r2SCAN molecular dynamics run on p(2×2)-reconstructed Si(100) (initially bare, buckled dimers) after an uptake of 10.2 Cl atoms nm⁻², one impact of a neutral 15 eV Ar atom, incident along the normal, on a line that passes 1.55 Å from Cl 0.7 Å below the top and 1.81 Å from Cl 1.9 Å below the top, slab at 0 K (remark: the total energy wasn't well conserved; one trajectory, not a mean) finished: kinetic energy of the atoms that stay (at the run's end, after 643 fs) = 3.19 eV, gain in potential energy (at the run's end, after 643 fs) = 4.37 eV, energy carried off by the damping that stands for the surrounding solid (at the run's end, after 643 fs) = 6.27 eV
PBEsol + non-self-consistent spin-orbit coupling on rescaled r2SCAN geometries run on tetragonal TaAs in No. 109, freestanding 1.17 nm thick membrane with (001) surface orientation, made, 8 atomic layers, unlike faces with the top one Ta-terminated, with 8.4 N atoms/nm² adsorbed in an ordered layer on the top face finished: density of states at the Fermi level (per atom of the conductor) = 0.469 states/(eV atom)
r2SCAN on HSE06 geometries run on rutile SnO2 in No. 136, Zn_Sn-Nb_Sn complex, charge 0, spin 1/2, about Cs symmetry, nucleus: Zn with 5 O at 2.00 to 2.27 Å, part of the defect, 2.27 Å from the atom with the most spin (remark: the isotropic part lacks core polarization) finished: isotropic ⁶⁷Zn hyperfine coupling a = -5.93 MHz, axial ⁶⁷Zn hyperfine coupling b (A∥ = a + 2b) = -0.18 MHz
r2SCAN on PBEsol geometries run on non-crystalline Ru45Ta30N25, melt-quenched (remark: a learned potential made the glass) finished: density of states at the Fermi level = 0.58 states/(eV atom)
r2SCAN+rVV10 run on ferroelectric Pca2_1 Hf0.5Zr0.5O2(001) film sandwiched between W(110) electrodes under short-circuit conditions, 8 cation planes thick, ordered alloy, bcc W strained to fit the film, abrupt single-domain model, polarization counted from cubic fluorite, with Mo in place of the metal of the electrode's first plane at its top interface, polarized toward the top interface (remark: not checked against measurements) finished: shift of the top interface's electron barrier from the unmodified interface's = -0.43 eV
HSE06 hybrid DFT run on wurtzite ZnO, Li_i-Cu_Zn complex, charge +1, spin 1/2, about C1 symmetry, nucleus: O with 1 Cu at 1.87 Å and 3 Zn at 1.97 to 2.00 Å, 1.87 Å from the atom with the most spin finished: principal ¹⁷O hyperfine value (smallest in size) = 0.77 MHz, principal ¹⁷O hyperfine value (middle in size) = 1.59 MHz, principal ¹⁷O hyperfine value (largest in size) = -31.2 MHz, core-polarization part of the isotropic ¹⁷O hyperfine coupling = 8.46 MHz
RPBE//r2SCAN+rVV10 run on H-precovered GaN(000-1), reaction SiH2(g) + H* → SiH3* (insertion in a surface bond) at a surface N atom, H on three top atoms in four, 1.05 nm² cell (remark: not checked against measurements) finished: activation barrier (from the adsorbed state) = 2.74 eV, reverse barrier = 3.15 eV
r2SCAN ΔSCF on r2SCAN+rVV10 geometries run on bare monoclinic ZrO2(-111), C atom (bonded to H, O and 2 C) of intact adsorbed AlMe2(OiPr), coverage 0.75 per nm² (remark: not checked against measurements) finished: core-level C 1s binding-energy shift (relative to C bonded to H, O and 2 C in gaseous AlMe2(OiPr)) = -0.33 eV, initial-state part of the C 1s shift (relative to C bonded to H, O and 2 C in gaseous AlMe2(OiPr)) = 0.89 eV, final-state (screening) part of the C 1s shift (relative to C bonded to H, O and 2 C in gaseous AlMe2(OiPr)) = -1.22 eV